{"compound": "the gas-phase reaction Ta(NtBu)Cl3 → Ta(NtBu)Cl2 + Cl", "method": "a collision-limit estimate on PBE0-D3(BJ)", "remark": "not checked against measurements", "log10 of an upper bound on the high-pressure rate constant in s⁻¹ (200 °C)": -34.1, "log10 of an upper bound on the high-pressure rate constant in s⁻¹ (300 °C)": -25.0, "log10 of an upper bound on the high-pressure rate constant in s⁻¹ (400 °C)": -18.6}
{"compound": "Mn + Bi system (two neutral atoms in free space)", "system": "lowest-energy spin-unrestricted solution found", "method": "scalar-relativistic r²SCAN", "expectation value of S² (0.8 Å apart)": 2.02, "expectation value of S² (0.9 Å apart)": 2.01, "expectation value of S² (1 Å apart)": 2.00, "expectation value of S² (1.1 Å apart)": 2.01, "expectation value of S² (1.2 Å apart)": 6.02, "expectation value of S² (1.3 Å apart)": 6.02}
{"compound": "substitutional Cl at a site 1.9 Å below the Pd(100) surface", "method": "RPBE on rescaled rev-vdW-DF2 geometries", "remark": "the same calculation in rev-vdW-DF2 missed its lab check on pure metals; metastable, as the impurity lies over 1 eV lower away from the site", "substitution energy (Cl taken from gaseous HCl minus ½ H2, Pd returned to solid Pd) [eV]": 2.59, "segregation energy (from the like site 3.9 Å deep, negative if this site is favored) [eV]": 0.10}
{"compound": "W(110) (clean surface)", "system": "reaction HfCpCl3 → C5H4Cl3Hf* + H* (by C-H scission; HfCpCl3 = trichloro(cyclopentadienyl)hafnium) at a full inhibitor layer of acetic acid (bound by AcOH → C2H3O2* + ½ H2; 7.4 per nm²), less one molecule per cell,, in-plane cell area 1.48 nm²", "method": "rev-vdW-DF2//r²SCAN+rVV10", "remark": "not checked against measurements; from a constrained structure, not a true saddle", "transition-state energy (relative to the separated reactants) [eV]": 3.52, "activation barrier (from the adsorbed state) [eV]": 3.87, "shift of the transition-state energy by the inhibitor (inhibited less uninhibited surface, each at its best site) [eV]": 5.97}
{"compound": "amorphous HfO2 film surface with an areal OH density of 6.7/nm²", "system": "bis(cyclopentadienyl)dimethylhafnium adsorbed on a full inhibitor layer of acetic acid (bound by AcOH + OH* → C2H3O2* + H2O; 6.7 per nm²), 10 Pa gas pressure, 1.19 nm² cell", "method": "transition-state theory on r²SCAN+rVV10", "remark": "not checked against measurements; one patch of a glass that a learned potential made; with estimated vibrations", "log10 of the equilibrium fractional coverage by the intact molecule, ignoring reactions (250 °C)": -6.9}
{"compound": "coherently strained Re on Pd(111)", "method": "rev-vdW-DF2", "remark": "the same calculation in r2SCAN+rVV10 missed its lab check on wetting", "energy per atom to add monolayer 1 from the unstrained bulk metal (negative if it wets) [eV]": 0.77, "energy per atom to add monolayer 2 from the unstrained bulk metal [eV]": -0.36, "energy per atom to add monolayer 3 from the unstrained bulk metal [eV]": 0.09, "change in surface energy from the first monolayer, against the bulk metal [J/m²]": 1.85, "binding energy per atom of the first monolayer against free atoms (positive if bound) [eV]": 7.32, "energy per atom to bury the first monolayer under the substrate's top layer [eV]": -0.80}
{"compound": "normal In-O bond near the interface of amorphous Al2O3 on bixbyite In2O3(001)", "system": "0.6 Å into the bixbyite In2O3 from interface 2, total charge 0, reaction: In-O + H2 → In-H + H-O", "method": "r²SCAN", "remark": "one path at one site in one model; not checked against measurements", "energy of the initial state relative to the neutral site alone and H2 in the gas [eV]": 0.55, "energy of the transition state relative to the neutral site alone and H2 in the gas [eV]": 1.92}
{"compound": "the fcc Rh(111) / Ir2Si-terminated MnP-type IrSi(101) junction", "system": "listed from the bottom up, matched at 12:3 surface cells, strained by up to 2.4%, close-packed rows parallel", "method": "PBEsol + Landauer transport", "remark": "the same calculation in r2SCAN missed its lab check on sharp joins of pure metals; an idealized interface; may not be converged; a lower structure may exist", "specific resistance [fΩ m²]": 5.31, "mean electron reflection probability (incident from the lower Rh) [%]": 94.0, "mean electron reflection probability (incident from the upper IrSi) [%]": 41.8, "Landauer conductance per area [×10¹⁵ S/m²]": 0.1280}
{"compound": "wurtzite GaN", "space_group": "P63mc", "system": "interstitial Pt, net spin 0 μB at charge +2 and 1 μB at charge +1", "method": "HISS", "remark": "such barriers missed their lab check, and real ones can be far lower", "classical capture barrier from the configuration-coordinate curves (hole capture at charge +1) [eV]": 0.01, "Marcus capture barrier (hole capture at charge +1) [eV]": 0.00}
{"compound": "gaseous Zn(NiPr2)", "system": "name: (diisopropylamido)zinc", "method": "r²SCAN-D4//ωB97X-D3(BJ)", "remark": "not checked against measurements; a ground state's spin is unsure; the ion is at best metastable", "adiabatic ionization energy [eV]": 6.81}
{"compound": "α-cristobalite SiO2(101) with 4.9 single silanols per nm², after replacing 4.9 OH per nm² by F", "system": "1.63 nm² slab cell", "method": "RPBE//r²SCAN+rVV10", "shift of the vacuum level from the unmodified surface (against the potential deep in the slab) [eV]": 1.04}
{"compound": "[Rh(H2O)6]³⁺ in aqueous solution", "system": "octahedral, S = 0", "method": "B3LYP-D4/C-PCM with 12 explicit outer waters", "mean bond length from Rh to water [Å]": 2.051, "mean number of hydrogen bonds donated to the outer waters": 12, "mean number of hydrogen bonds accepted from the outer waters": 3.3}